Calculated properties

C₁₀H₅Cl₂NO₂ (space group P1̄), under 2 GPa pressure; HSE06+D3 (remark: doubtful: two programs disagree under rVV10); directionally averaged hole effective mass (harmonic mean): 4.777 m_e
RbAlBiH (space group P3m1); MACE-MPA-0 (machine-learned potential); lowest optical-branch frequency at the BZ center (negative for an imaginary mode): 61.85 cm-1
La₂YCu₃O₆ (space group C2/m); MACE-MPA-0 (machine-learned potential); incompressibility: 104 GPa
AuScO₂ (space group R3̄m); PBEsol; lowest optical-branch frequency at the BZ center (negative for an imaginary mode): 111.1 cm-1; mean electronic dielectric constant ε∞: 7.627; orientationally averaged refractive index in the long-wavelength limit: 2.762
Cs₂CdSe₂ (space group Ibam), fixed Cs₂CdS₂ cell; MS0; calculated E_gap: 2.85 eV
La₅OsSe₄ (space group I4/m); rev-vdW-DF2; N(E) within ~0.2 eV of EF: 0.793 states/eV per atom
Cs2GeCl3Br (space group I4mm); PBEsol; volume per atom: 33.9 A^3/atom
Pt3Rh3Al2 (space group Pmmm), on the lattice of Pt3Cu3Al2; r2SCAN+rVV10; N(E) within ~0.2 eV of EF: 0.726 states/eV per atom
Ag₅Li₃ (space group P4/mmm); PBEsol; N(E) within ~0.2 eV of EF: 0.337 states/eV per atom
Al₃BNP₃ (space group Cm); rSCAN; me*: 0.23 m_e
MnTe (space group P6₃/mmc), +2% equibiaxial strain in (0001), other strain components zero; HSE06; maximum local spin moment: 4.352 μB [expt.: unstrained MnTe (NiAs type, P63/mmc): ordered moment = 5 μB (for Mn)]
In₂Sn₂O₅ (space group P3̄m1); r2SCAN+rVV10; E_form: -1.30 eV atom⁻¹
BeCu2ZrS4 (space group P1); PET-MAD-S 1.6 (machine-learned potential); incompressibility: 85 GPa
LaNiRuGe₂ (space group I4̄m2); PBEsol; calculated E_gap: 0.00 eV
Ru₇Ir (space group P4/mmm); LDA; N(E) within ~0.2 eV of EF: 1.868 states/eV per atom; degree of spin polarisation around EF: -1.77 %; maximum local spin moment: 0.401 μB
Ga₄SnSb₂Te (space group Fmm2), Fmm2 configuration; PET-MAD-S 1.6 (machine-learned potential); incompressibility: 43 GPa